{"formula": "a-InGaZnO (In:Ga:Zn = 5:1:6)", "case": "In atom (bonded to 4 O; to 5 O without the defect; 2.45 Å from the defect) at an O vacancy (charge 0; the missing O was bonded to 2 In and 2 Zn; nearest metals Zn at 2.1 Å, In at 2.3 Å, Zn at 2.3 Å, In at 2.5 Å and Zn at 2.9 Å)", "xc": "r2SCAN", "remark": "not checked against measurements; a learned potential made the glass; it may ionize in a larger cell; with the core hole its sign may differ", "initial-state In 1s core-level binding energy shift relative to the In average in the defect-free film [eV]": 0.44, "change in the atom's initial-state In 1s binding energy on introducing the defect [eV]": 0.62}
{"formula": "a 3-atom Re cluster on Si(111), with one H on each top Si atom", "case": "lowest form found, including any reaction with the surface", "xc": "r2SCAN+rVV10", "remark": "it reacts with the surface, and a lower structure may well be missing", "shortest Re-Re bond length in the cluster [Å]": 2.35, "distance to the nearest surface H atom [Å]": 1.64, "Σm_Hirshfeld over the cluster atoms (spin only) [μB]": 0.5, "cluster/support interaction energy with the isolated cluster kept at its adsorbed geometry (positive for attraction) [eV]": 10.51}
{"formula": "dried amorphous SiO2, with strained, exposed Si and 1.4 free OH per nm²", "case": "reaction SiHCl3 → SiHCl2* + Cl* (opening one of the surface's Si-O bonds), 1.45 nm² cell", "xc": "r2SCAN+rVV10", "remark": "this method missed its lab check on barriers; one patch of a glass that a learned potential made; the slab has a lower form", "activation energy from the adsorbed state [eV]": 0.34, "ΔETS (vs. separated reactants) [eV]": -0.23}
{"formula": "a free-standing (001) film of 2 cation layers cut from polar orthorhombic (Pca21) HfO2", "case": "polar axis c, with 2 H2O taken up on each face per 26 Å² cell, faces named by its polarization as cut", "xc": "r2SCAN+rVV10", "remark": "not checked against measurements; the film left that phase as it relaxed, and what it became depends on the search; sensitive to the arrangement of H", "vacuum level difference between the polar faces (positive minus negative) [eV]": 0.00}
{"formula": "Si-terminated MoSi2(10-11) slab (hexagonal bulk structure) with SiHOH adsorbed", "xc": "r2SCAN+rVV10//rev-vdW-DF2", "remark": "the same calculation in rev-vdW-DF2 missed its lab check", "reaction energy to form it from the gases H2O, SiH4 and H2 [eV]": -1.93}
{"formula": "Si2H6 on O-precovered Ru(0001) (11.8 O/nm²)", "case": "1.02 nm² surface supercell", "xc": "rev-vdW-DF2", "remark": "it may split as it lands", "q_Bader(ads) [e]": 0.21, "work function shift upon adsorption [eV]": -0.85, "maximum harmonic vibrational wavenumber of the adsorbate [cm^-1]": 2201}
{"formula": "N2O on fluorinated β-Ga2O3(010) (2.9 terminal F and 8.7 bridging F per nm²)", "case": "molecular adsorbate, areal density 0.73 nm⁻²", "xc": "r2SCAN+rVV10", "remark": "the surface is metastable, as it has a lower form", "minimum O-Ga distance between adsorbate O and surface Ga [Å]": 2.14, "largest change in N–O bond distance upon adsorption [Å]": 0.020, "largest N-N bond length change, adsorbed minus free molecule [Å]": -0.011}
{"formula": "gas-phase reaction Al(CH3CH(CH2)CH3)Cl2 → Al(CH3CH(CH2)CH3)Cl + Cl", "xc": "a collision-limit estimate on r2SCAN-D4//PBE0-D3(BJ) with Lindemann falloff", "remark": "not checked against measurements", "log10(k_max / s⁻¹) at 300 °C in 100 Pa N2, with k_max an upper bound on the rate constant": -27.8}
{"formula": "diamond (carbon)", "case": "interstitial Br diffusion, path: the lowest for long-range travel, charge +1", "xc": "PBEsol", "remark": "the same calculation in r2SCAN missed its lab check", "migration volume ΔVm = ∂Em/∂P [Å^3]": -0.1, "strain derivative of the migration barrier for biaxial strain in the (001) plane (tensile positive), minimum over orientations [meV/%]": -29, "strain derivative of the migration barrier for biaxial strain in the (001) plane (tensile positive), maximum over orientations [meV/%]": 22, "lowest (signed) strain coefficient of the migration energy among orientations, under uniaxial tension along [110] [meV/%]": -261, "highest change in migration barrier per unit tensile strain over all orientations, uniaxial stress along [110] [meV/%]": 282}
{"formula": "polar orthorhombic (Pca21) Hf0.5Zr0.5O2 with Ca on 3.12% of the cation sites and compensating vacancies on 1.56% of the O sites", "case": "(111) film at +2% biaxial strain, one quasi-random Zr16Hf15CaO63 cell, lowest unconstrained path found for polarization reversal in 32 formula units", "xc": "LDA", "remark": "not checked against measurements", "ferroelectric switching barrier [meV per formula unit]": 20.4}
{"formula": "gold adatom on a free-standing trigonal-prismatic (2H) MoS2 monolayer", "xc": "r2SCAN+rVV10", "remark": "such values missed their lab check", "(1+/0) thermodynamic transition level above the valence band edge [eV]": 0.43, "(1+/0) thermodynamic transition level below the conduction band edge [eV]": 1.34, "CTL (+1/0) w.r.t. vacuum [eV]": -5.73, "(0/1-) thermodynamic transition level above the valence band edge [eV]": 1.85, "(0/1-) thermodynamic transition level below the conduction band edge [eV]": -0.08, "CTL (0/-1) w.r.t. vacuum [eV]": -4.31}
{"formula": "Si-F scission by OH⁻ (aq., SiH(SiH3)2-F cluster for post-halogen-etch Si)", "case": "with 3 extra explicit water molecules and 1 M etchant, via an associative route", "xc": "ωB97M-V/SMD//B3LYP-D4", "remark": "this method missed its lab check; the change with temperature is unreliable; rough, as its top isn't a saddle", "ΔG‡(80 °C, largest rise from reactants or any earlier minimum) [kJ mol⁻¹]": 43.5, "base-10 logarithm of the per-bond Eyring rate in s⁻¹ at 80 °C and an etchant concentration of 1 mol L⁻¹": 6.4}
{"formula": "copper (Cu)", "sg": "Fm-3m", "case": "suspended (110)-oriented film, 0.76 nm in thickness,, 6 atomic planes, ordered array of 5.5 F adatoms per nm² on the upper surface, at 300 K, current flow in the [001] direction", "xc": "PBEsol on rescaled r2SCAN geometries", "remark": "not checked against measurements", "conductance per unit width in the ballistic limit (Fermi energy shifted by -0.2 eV) [G₀/nm]": 6.85, "conductance per unit width in the ballistic limit (Fermi energy shifted by -0.1 eV) [G₀/nm]": 7.47, "conductance per unit width in the ballistic limit (Fermi energy shifted by +0.1 eV) [G₀/nm]": 8.48, "conductance per unit width in the ballistic limit (Fermi energy shifted by +0.2 eV) [G₀/nm]": 7.57}
{"formula": "bare W(110)", "case": "reaction Zr(NMe2)4 → Zr(NMe2)3* + NMe2* (Zr(NMe2)4 = tetrakis(dimethylamido)zirconium) at a full inhibitor layer of butanethiol (bound by BuSH → C4H9* + S* + ½ H2; 2.7 per nm²), 1.48 nm² cell", "xc": "r2SCAN+rVV10", "remark": "not checked against measurements; from a constrained structure, not a true saddle; the inhibitors move aside, over an unknown barrier; the top may be a constrained point on the way into the layer", "ΔETS (vs. separated reactants) [eV]": 0.26, "activation energy from the adsorbed state [eV]": 0.82, "ΔETS = ETS(with inhibitor) − ETS(without inhibitor), best site on each surface [eV]": 3.97}
{"formula": "antifluorite Rh2As", "case": "r²SCAN geometry", "xc": "r2SCAN + SOC + Boltzmann transport with a constant mean free path", "remark": "not checked against measurements", "three-axis-averaged transverse orbital Δρ/ρ(0) at Bℓ = 100 T nm (ℓ the mean free path) [%]": 0.27, "three-axis-averaged transverse orbital Δρ/ρ(0) at Bℓ = 1000 T nm (ℓ the mean free path) [%]": 14, "three-axis-averaged longitudinal orbital magnetoresistance at Bλ = 100 T·nm [%]": 0.064, "three-axis-averaged longitudinal orbital magnetoresistance at Bλ = 1000 T·nm [%]": 1.8}
{"formula": "metallic rhodium (Rh)", "sg": "Fm-3m", "case": "suspended (110)-oriented film, 0.67 nm in thickness,, 5-atomic-layer slab, ordered F adsorption on the top side at a coverage of 9.8 × 10¹⁴ atoms/cm²", "xc": "PBEsol on rescaled r2SCAN geometries", "remark": "functionals differ widely on its moments", "N(EF) per atom of the conductor [states/(eV atom)]": 1.84}
{"formula": "gaseous NiCl2(CO)", "xc": "ωB97M-V//PBE0-D3(BJ)", "remark": "a ground state's spin is unsure", "ground-state spin multiplicity": 3}
{"formula": "lone rhenium atom on a free-standing one-layer 1H-WS2 membrane with one missing S atom in the top face", "case": "at the saddle point for penetration through the sheet", "xc": "r2SCAN+rVV10", "E_def(sheet) [eV]": 0.35}
{"formula": "amorphous In-Ga-Zn oxide (In:Ga:Zn = 1:3:6)", "case": "Zn atom (bonded to 5 O; to 4 O without the defect; 2.52 Å from the defect) at interstitial H (charge -1; as a hydroxyl; nearest metals Ga at 2.3 Å, Zn at 2.4 Å, Zn at 2.5 Å, Zn at 2.6 Å and Zn at 2.6 Å)", "xc": "LAK on r2SCAN geometries", "remark": "such values missed their lab check; a learned potential made the glass; metals trap two of the electrons, and in HSE06 such forms are almost never as stable as charge +1; includes a lasting rearrangement of the glass", "nuclear quadrupole coupling constant C_Q of ⁶⁷Zn [MHz]": 13.0}
{"formula": "amorphous InGaZnO4", "case": "O atom (bonded to 2 In, 1 Ga and 1 Zn; 2.85 Å from the defect) at interstitial H (charge +1; as a hydroxyl; nearest metals Zn at 2.2 Å, Ga at 2.4 Å, In at 2.7 Å, Ga at 2.8 Å and In at 2.9 Å)", "xc": "HSE06 on r2SCAN geometries", "remark": "such values missed their lab check; a learned potential made the glass", "¹⁷O C_Q [MHz]": -1.67}
{"formula": "second transition state in the aqueous cleavage of the Si-As bond of Si(OH)3-AsH2 (a cluster model of arsenic-doped silicon) by HF", "case": "3 further explicit waters, etchant at 1 mol/L, associative path; at this point: Si-As breaks", "xc": "ωB97M-V/SMD//B3LYP-D4", "Wiberg bond index of the Si–As bond to the leaving group": 0.28, "net atomic charge of the silicon centre from intrinsic atomic orbitals [e]": 1.90, "IAO charge on the leaving As [e]": -0.58}
{"formula": "H in-diffusion at Mo(321) (stepped surface)", "case": "most weakly bound atom of a 14.4 atoms/nm² H adlayer (8 per cell), the rest remaining adsorbed, from its most stable subsurface site within 2.15 Å of the surface to its most stable site at a depth of 2.15–4.3 Å", "xc": "rev-vdW-DF2", "remark": "not checked against measurements", "zero-point-exclusive overall barrier height [eV]": 0.48, "ΔE_ZPE (transition state minus initial state) [eV]": -0.04, "prefactor of the rate constant at 300 °C [s⁻¹]": 1e+13}
{"formula": "a-GaZnO (Ga:Zn = 1:2)", "case": "Zn atom (bonded to 4 O; 2.57 Å from the defect) at an O vacancy holding two H (charge +2; as one H on metal and a hydroxyl; the missing O was bonded to 2 Ga and 1 Zn; nearest metals Ga at 1.8 Å, Ga at 1.9 Å, Zn at 2.3 Å, Zn at 2.7 Å and Zn at 3.6 Å)", "xc": "r2SCAN", "remark": "such values missed their lab check; a learned potential made the glass", "nuclear quadrupole coupling constant C_Q of ⁶⁷Zn [MHz]": -5.7, "EFG asymmetry parameter η": 0.35}
{"formula": "fluorosilicate glass (SiOF) with 7% F (modelled as Si36F8O68)", "case": "reaction Si-F + HF → Si-F + HF of one molecule with one Si-F bond, at one 1.58 Å bond picked for a low transition state, with the attacked Si bonded to F at 1.58, O at 1.60, O at 1.61 and O at 1.61 Å, and the leaving F to Si at 1.58 Å, the 2nd of 2 such", "xc": "transition-state theory on r2SCAN+rVV10", "remark": "not checked against measurements; the glass is a bond-switching model; may be several orders of magnitude too high; no tunnelling or back reaction", "log₁₀ k (k in s⁻¹, from the reactant complex, 25 °C)": -12.5, "lg r at 25 °C (reaction frequency r per bond in s⁻¹, gas uptake equilibrated at 1 bar)": -12.5}
{"formula": "aluminum (Al)", "sg": "Fm-3m", "case": "close-packed A-step edge (square microfacet) on the (111) face, one atomic layer in height, derived from (557) without reconstruction, steps separated by terraces of width 13.9 Å", "xc": "PBEsol", "remark": "such dipoles came out smaller than the few measured ones", "step dipole moment per repeat unit (positive when it reduces the work function) [D]": -0.063}
{"formula": "PSG with a 1:8 P:Si atomic ratio (modeled as Si32P4O74)", "case": "reaction Si-O + HF → Si-F + H-O of one molecule with one Si-O bond, reactant geometry with the molecule by one typical bond, r(Si–O) = 1.6 Å, θ(Si–O–Si) = 156°, CN(attacked Si) = 4 O, CN(leaving O) = 2 Si", "xc": "r2SCAN+rVV10", "remark": "the glass is a bond-switching model", "net charge on the attacked Si by Bader partitioning [e]": 3.29, "Bader effective charge of the departing O atom [e]": -1.63, "net Bader charge on the reacting molecule's F [e]": -0.80, "transferred-H Bader charge [e]": 0.76}
{"formula": "LiAl3", "sg": "Pm-3m", "case": "vacant Li site (Va_Li)", "xc": "RPBE", "remark": "the same calculation in r2SCAN missed its lab check on diffusion in compounds", "effective defect formation energy in the stoichiometric compound at 300 °C [eV]": 0.56}
{"formula": "a-Si3N4 slab terminated by NH2 (4.3 nm⁻²) and NH (4.3 nm⁻²)", "case": "reaction [C4H7O2]* + HfCl4 → Cl* + [C4H7O2]HfCl3 at a full inhibitor layer of butanoic acid (bound by nPrCOOH + NH2* → C4H7O2* + NH3; 4.3 per nm²), less one molecule per cell,, at a gas pressure of 10 Pa, in a 1.16 nm² simulation cell", "xc": "transition-state theory on HSE06-D3(BJ)//r2SCAN+rVV10", "remark": "not checked against measurements; an unconfirmed saddle; its edge-sharing tetrahedra may be unusually reactive; one patch of a glass that a learned potential made; the slab has a lower form; with estimated vibrations", "lg(k/s⁻¹) for the reaction starting from the adsorbed state, 250 °C": -6.4}
{"formula": "a-InGaZnO (In:Ga:Zn = 2:1:1)", "case": "In atom (bonded to 5 O; 3.88 Å from the defect) (the higher in coupling of 2 such) at an O vacancy holding one H (charge +1; as H on metal; the missing O was bonded to 1 In, 1 Ga and 2 Zn; nearest metals In at 1.9 Å, Zn at 2.0 Å, Zn at 2.1 Å, Ga at 2.2 Å and Ga at 3.6 Å)", "xc": "LAK on r2SCAN geometries", "remark": "such values missed their lab check, which had only other elements; a learned potential made the glass; the sign means little, as η is near 1", "¹¹⁵In nuclear quadrupole coupling constant (C_Q) [MHz]": 248}
{"formula": "one Rh atom on suspended monolayer 1H-MoS2 where the two S atoms of one column are both exchanged for O", "xc": "HSE06+rVV10 on r2SCAN+rVV10 geometries", "remark": "the same calculation in r2SCAN+rVV10 missed its lab check; a site away from the opening is lower", "depth of the deepest binding site below the free-atom energy (positive if bound) [eV]": 2.33, "energy relative to an adatom on the pristine sheet at its deepest site [eV]": 0.31}
{"formula": "gaseous RhCl3⁻", "case": "quartet, anion of: rhodium trichloride", "xc": "ωB97X-D3(BJ)", "remark": "a ground state's spin is unsure", "energy of zero-point vibrations [eV]": 0.072}
{"formula": "isolated neutral Ne–Zr diatomic system", "case": "pair energy minus the sum of the isolated-atom energies, lowest state found", "xc": "scalar-relativistic Hartree-Fock", "remark": "not checked against measurements", "interatomic potential energy U(r) at r = 0.5 Å [eV]": 835.0, "interatomic potential energy U(r) at r = 0.6 Å [eV]": 476.1, "interatomic potential energy U(r) at r = 0.7 Å [eV]": 272.7, "interatomic potential energy U(r) at r = 0.8 Å [eV]": 163.0, "interatomic potential energy U(r) at r = 0.9 Å [eV]": 102.8, "interatomic potential energy U(r) at r = 1 Å [eV]": 67.92}